DFT results

Within r²SCAN, La3Pd4Zn4 (Immm) is found to have a C_abs/V of a small sphere in water (400–700 nm) of 21 μm²/μm³ and a C_abs/V of a small sphere in water (700–1350 nm) of 5.1 μm²/μm³.
Within r²SCAN, Er2Ni2Pb (Cmmm, #65) is found to have a C_abs/V of a small sphere in water (400–700 nm) of 16 μm²/μm³ and a C_abs/V of a small sphere in water (700–1350 nm) of 6.0 μm²/μm³.